Simulation summary

monoclinic Ag2CdSiSe3S [Cm, No. 8] was studied in DFT (r2SCAN), where its RI for light linearly polarised in the direction θ = 70° (from z), φ = 180° (from x) equals 2.573, its index of refraction for b-polarized light equals 2.630 and its RI for light linearly polarised in the direction θ = 20° (from z), φ = 0° (from x) equals 2.643. Within DFT (r2SCAN), hexagonal (H3O)In(HPO3)2 [P63mc, No. 186] (remark: signs depend on the cell's orientation) is found to have a SHG coefficient d31 of 0.34 pm/V and a SHG coefficient d33 of 0.02 pm/V.